hexagonal WC(101̄0) on monoclinic HfO₂(111̄) | r2SCAN+rVV10 with HSE06 band edges (remark: this method failed a lab check: a barrier's change between two metals on one substrate) | φ_Bn 2.92 eV | φ_Bp 2.75 eV
WSi2N4 on Mo0.5W0.5Te2 | r2SCAN+rVV10 with HSE06 band edges | conduction band discontinuity ΔE_c (positive if higher in WSi₂N₄) 0.600 eV